[PBEsol] ScFe [I4/mcm]: D_calc = 5.28 g/cm^3, E_compound − E_competing phases = 183 meV/atom, electronic DOS g(EF) = 0.89 per eV per atom
[r2SCAN] Sr2RhSe3F [P2_1/c]: D_calc = 5.22 g/cm^3, E_compound − E_competing phases = 221 meV/atom, E_coh = 4.39 eV per atom
[r2SCAN+U+rVV10] ZnNiSb2O5 [P2_1/c]: D_calc = 5.11 g/cm^3, E_compound − E_competing phases = 120 meV/atom
[r2SCAN+rVV10] Cu2RuS3 [Pca2_1]: D_calc = 6.12 g/cm^3, E_compound − E_competing phases = 59 meV/atom, E_coh = 4.45 eV per atom
[r2SCAN+rVV10] InAlSe2S [Cc]: D_calc = 4.22 g/cm^3, E_coh = 3.85 eV per atom
[r2SCAN+rVV10] AuRhGe2S6 [Pm]: D_calc = 5.10 g/cm^3, E_compound − E_competing phases = 53 meV/atom, E_coh = 4.00 eV per atom
[r2SCAN] Ba2CuCoN2 [P4_2/mnm]: D_calc = 6.11 g/cm^3, E_compound − E_competing phases = 87 meV/atom, E_coh = 4.15 eV per atom, electronic DOS g(EF) = 0.30 per eV per atom
[r2SCAN+U] Mn2MoO6 [P4_2/mnm]: D_calc = 5.39 g/cm^3, electronic DOS g(EF) = 0.179 per eV per atom
[r2SCAN+rVV10] SnTe2 [P-3m1]: D_calc = 6.41 g/cm^3, E_coh = 2.97 eV per atom, electronic DOS g(EF) = 0.322 per eV per atom
[r2SCAN] Ba2GaO3 [P-1]: D_calc = 5.48 g/cm^3, E_compound − E_competing phases = 32 meV/atom, E_coh = 5.09 eV per atom
[r2SCAN+rVV10] SnIrTeSe6 [P-31c]: D_calc = 6.76 g/cm^3, E_compound − E_competing phases = 15 meV/atom, E_coh = 3.59 eV per atom, electronic DOS g(EF) = 0.39 per eV per atom
[r2SCAN] Co6Pd3C [Fmmm]: D_calc = 9.41 g/cm^3, E_compound − E_competing phases = 198 meV/atom, E_coh = 4.64 eV per atom, electronic DOS g(EF) = 0.71 per eV per atom
[r2SCAN] AlMo2N5 [P3m1]: D_calc = 6.20 g/cm^3, E_compound − E_competing phases = 66 meV/atom, E_coh = 5.52 eV per atom, electronic DOS g(EF) = 0.03 per eV per atom
[r2SCAN] RbN [Immm]: D_calc = 3.26 g/cm^3, E_compound − E_competing phases = 72 meV/atom, E_coh = 2.84 eV per atom
[r2SCAN+rVV10] MgSnSiO5 [Pnma]: D_calc = 4.22 g/cm^3, E_coh = 5.62 eV per atom
[r2SCAN+rVV10] Cu2SiO3(SeO3) [C2]: D_calc = 4.60 g/cm^3, E_compound − E_competing phases = 90 meV/atom, E_coh = 4.69 eV per atom
[r2SCAN+U] Ni2ZrO4 [P-4m2]: D_calc = 5.68 g/cm^3, E_compound − E_competing phases = 57 meV/atom
[r2SCAN] BaIrTe3 [P4/nmm]: D_calc = 7.23 g/cm^3, E_compound − E_competing phases = 331 meV/atom, E_coh = 3.92 eV per atom, electronic DOS g(EF) = 0.63 per eV per atom
[r2SCAN] Ni6SiB [Pmc21]: D_calc = 8.09 g/cm^3, E_compound − E_competing phases = 79 meV/atom, E_coh = 5.11 eV per atom, electronic DOS g(EF) = 0.64 per eV per atom
[r2SCAN+rVV10] Hf4S5 [Cm], no spin: D_calc = 8.78 g/cm^3, E_coh = 6.44 eV per atom, electronic DOS g(EF) = 0.324 per eV per atom
[r2SCAN+rVV10] BiNbSb2Te6 [P3]: D_calc = 6.81 g/cm^3, E_compound − E_competing phases = 46 meV/atom, E_coh = 3.24 eV per atom, electronic DOS g(EF) = 0.28 per eV per atom
[r2SCAN] TaRh3Ge [Cmmm]: D_calc = 12.76 g/cm^3, E_coh = 6.13 eV per atom, electronic DOS g(EF) = 0.389 per eV per atom
[r2SCAN+rVV10] Sc3MgPtP5 [R3m]: D_calc = 4.68 g/cm^3, E_coh = 5.01 eV per atom, electronic DOS g(EF) = 0.129 per eV per atom
[r2SCAN+U] PrEuTiO4 [P2_1/c]: D_calc = 6.82 g/cm^3, E_compound − E_competing phases = 62 meV/atom
[r2SCAN] HfTi2C3 [Immm]: D_calc = 7.83 g/cm^3, E_compound − E_competing phases = 49 meV/atom, E_coh = 7.40 eV per atom, electronic DOS g(EF) = 0.13 per eV per atom
[r2SCAN] ZrMoO4 [P2_1/c]: D_calc = 5.85 g/cm^3, E_coh = 6.67 eV per atom, electronic DOS g(EF) = 0.082 per eV per atom
[r2SCAN+rVV10] Sn2MoTe5 [Cm]: D_calc = 6.75 g/cm^3, E_compound − E_competing phases = 119 meV/atom, E_coh = 3.32 eV per atom, electronic DOS g(EF) = 0.47 per eV per atom
[r2SCAN+U] BaMo2TcO9 [P-3m1]: D_calc = 5.46 g/cm^3, E_compound − E_competing phases = 122 meV/atom, electronic DOS g(EF) = 0.09 per eV per atom
[r2SCAN+rVV10] AgTiVO5 [P21/c]: D_calc = 4.60 g/cm^3, E_compound − E_competing phases = 32 meV/atom, E_coh = 5.82 eV per atom
[r2SCAN] LiCu2NbS4 [I-4]: D_calc = 3.38 g/cm^3, E_compound − E_competing phases = 31 meV/atom, E_coh = 4.35 eV per atom
[r2SCAN] V4O5 [I4/m]: D_calc = 5.26 g/cm^3, E_compound − E_competing phases = 1 meV/atom, E_coh = 6.15 eV per atom
[r2SCAN+rVV10] Ag2Nb2S5 [C2/m]: D_calc = 5.33 g/cm^3, E_compound − E_competing phases = 36 meV/atom, E_coh = 4.76 eV per atom, electronic DOS g(EF) = 0.03 per eV per atom